DFT results

RPBE//rev-vdW-DF2 predicts that Si-terminated PtSi(011) slab (axes b < a < c) carrying adsorbed CN (remark: the same calculation in rev-vdW-DF2 missed its lab check) has a ΔE$_{form}$ with CH$_4$, NH$_3$ and H$_2$ gases as the energy reference of 2.49 eV.
LC-ωPBE-D3(BJ)/SMD//B3LYP-D4 gives the aqueous oxidation of the Si-Si bond of SiH(OSiH3)2-SiH3 (a cluster model of silicon's native oxide) by peracetic acid (3 further explicit waters, etchant at 1 mol/L, multistep oxidation) (remark: this method missed its lab check) a Gibbs energy change ΔG for forming the prereaction complex from the separated reactants at 25 °C of 27.9 kJ mol⁻¹, a ΔG(separated reactants → TS1) for Si-O formation with 2 H transfers at 25 °C of 64.6 kJ mol⁻¹, a ΔG(INT) vs. separated reactants (adduct, 25 °C) of 66.9 kJ mol⁻¹, a Gibbs free energy of TS2 (Si–O bond formation, Si–Si and O–O bond cleavage, 2 H transfers) relative to the separated reactants at 25 °C of 97.7 kJ mol⁻¹ and a G(product complex) − G(separated reactants) at 25 °C of -521.7 kJ mol⁻¹.
rev-vdW-DF2 predicts that lone vanadium atom on a free-standing one-layer 1H-TaS$_2$ membrane with one missing S atom in the top face (at its adsorption site for approach from above) has a Bader charge on the V atom of 0.68 e, a site-projected moment of V (Hirshfeld scheme) of 1.15 μ_B, a spin moment of the whole cell (N↑ − N↓) of 1.05 μ_B, a shortest V–S interatomic distance of 2.29 Å and a shortest V–Ta interatomic distance of 2.61 Å.
LAK on r²SCAN geometries predicts that an In atom (neighbours O at 2.11, 2.14, 2.16, 2.20, 2.22 and 2.40 Å; nearest metal In at 3.16 Å; 2.77 Å from the defect) at interstitial H (charge 0; as H on metal; nearest metals Zn at 1.7 Å, In at 2.7 Å, In at 2.7 Å, In at 2.8 Å and In at 3.0 Å) in amorphous In-Ga-Zn oxide (In:Ga:Zn = 4:1:1) (remark: a learned potential made the glass; the isotropic part lacks core polarization; this form is never the stable one in HSE06) has an isotropic hyperfine constant A$_{iso}$ of ¹¹⁵In of -50.7 MHz, a ¹¹⁵In hyperfine coupling tensor principal component (smallest in magnitude) of -50.0 MHz, a ¹¹⁵In hyperfine interaction along the principal axis of second-strongest coupling of -50.7 MHz and a principal value of A(¹¹⁵In) with the largest magnitude of -51.5 MHz.
r²SCAN-D4//ωB97X-D3(BJ) predicts that the gas-phase DEA reaction PdI$_2$ + e⁻ → PdI + I⁻ (remark: not checked against measurements) has a reaction threshold energy from thermochemistry at 0 K of -1.15 eV.
RPBE//r²SCAN+rVV10 predicts that the reaction O-H* + Ta(NMe2)5 → O-Ta(NMe2)4* + HNMe2 (first ligand exchange) on monoclinic HfO$_2$($\bar{1}$11) with hydroxyl coverages of 2.3 OH/nm² (terminal) and 2.3 OH/nm² (bridging) (surface cell area 1.31 nm²) (remark: r2SCAN+rVV10 missed its lab check on barriers; a barrierless path may exist) has a ΔE‡ (from the adsorbed state) of 0.17 eV, an E$_{TS}$ relative to separated reactants of 1.39 eV, a reverse reaction barrier relative to the adsorbed product state of 0.77 eV and an overall reaction barrier, maximum energy rise from any state to a subsequent state, including product desorption of 1.39 eV.
HSE06 + Boltzmann transport with a constant mean free path gives YAu [Cmcm] (after r2SCAN structural relaxation, unit cell with a < c < b) (remark: not checked against measurements) a Δρ$_⊥$/ρ$_0$ (orbital, averaged over three axes, Bλ = 100 T·nm) of 1.5 %, a Δρ$_⊥$/ρ$_0$ (orbital, averaged over three axes, Bλ = 1000 T·nm) of 43 %, a three-axis-averaged longitudinal orbital magnetoresistance at Bλ = 100 T·nm of 0.79 % and a three-axis-averaged longitudinal orbital magnetoresistance at Bλ = 1000 T·nm of 19 %.
GGA-PBEsol predicts that Ru_2 cluster on TiN(111) with O at 100% of the next-layer N sites (putative global minimum, unreacted with the surface) (remark: the same calculation in r2SCAN+rVV10 missed its lab check; rests on an intact structure that is metastable against reacting with the surface; its magnetic state differs between methods; an idealized termination) has an E$_b$/n relative to isolated adatoms (positive = attractive) of -0.13 eV, a ΔE for detaching one adatom to infinite separation on the surface of -0.27 eV, an E$_f$/atom, referenced to the bulk metal of 4.19 eV and an average binding energy per atom of the supported cluster, free-atom reference (positive = bound) of 3.58 eV.
PBE0-D3(BJ)//ωB97X-D3(BJ) predicts that AsH(CF$_3$) → As(CF$_3$) + H (gas phase) (remark: not checked against measurements) has a bond dissociation energy (BDE) at 0 K of 2.88 eV.
harmonic transition-state theory on r²SCAN+rVV10//rev-vdW-DF2 predicts that the reaction Ru(CH2CHCHCH2)(PhEt)* + O* → Ru(CH2CHCHCH2)* + cyclo[C(CH2CH3)CH(O)CHCHCHCH]* on Ru(10-11) (PhEt: ethylbenzene) (remark: the same calculation in rev-vdW-DF2 missed its lab check on barriers; a lower path, on which other bonds change too, may exist; further bonds break past the saddle) has a log10 of the site-normalized forward rate constant in s⁻¹ at unit coverages, 200 °C of -28.4, a log10 of the site-normalized forward rate constant in s⁻¹ at unit coverages, 300 °C of -20.9, a log10 of the site-normalized forward rate constant in s⁻¹ at unit coverages, 400 °C of -15.6 and a log10 of the reverse rate constant in s⁻¹ at 300 °C, per site at unit coverages of -12.1.
r²SCAN predicts that antipolar Pbca HfO$_2$ co-doped with 12.5% Y and 6.25% Si on the cation sublattice and charge-compensated by 3.12% vacancies on the O sublattice (σ = 0, single SQS configuration, Hf$_{26}$Y$_4$Si$_2$O$_{62}$) (remark: not checked against measurements; the polar phase is strongly distorted) has an E − E_Pca2_1 of 4.8 meV per formula unit.
ωB97M-V//ωB97X-D3(BJ) gives the gas-phase ion-pair dissociation e⁻ + MoF(NH$_2$) → Mo(NH$_2$)⁺ + F⁻ + e⁻ (remark: not checked against measurements) a reaction threshold energy from thermochemistry at 0 K of 9.00 eV.
r²SCAN predicts that a Ga atom (bonded to 5 O at 1.87 to 2.07 Å) in amorphous Ga2O3 (defect-free, quenched sample 4) (remark: such values missed their lab check; a learned potential made the glass) has a C_Q (e²qQ/h) of ⁷¹Ga of -15.6 MHz and an asymmetry parameter η of the electric field gradient tensor of 0.56.
r²SCAN-D4//ωB97X-D3(BJ) gives the gas-phase ion-pair dissociation e⁻ + WF$_2$(OH) → WF(OH)⁺ + F⁻ + e⁻ (remark: not checked against measurements; a ground state's spin is unsure) a reaction threshold energy from thermochemistry at 0 K of 9.76 eV.
DD-PBE0 gives an O vacancy in amorphous In-Ga-Zn oxide (In:Ga:Zn = 1:2:1) (mean over samples, Fermi level at the conduction band minimum, against ½O2) (remark: a learned potential made the glass; not checked against measurements) a formation energy of the most favorable site in the +2 charge state of 3.31 eV and a formation energy of the most favorable site in the 0 charge state of 2.60 eV.
r²SCAN+rVV10 predicts that SiH$_2$Cl$_2$ adsorbate on the clean (111) surface of iridium (coverage 0.98 per nm², reacted: split into SiCl2 (on Ir) and 2 × H (on Ir), 2 Si-H bonds opened) has an adsorption energy contribution from nonlocal vdW correlation of -0.50 eV.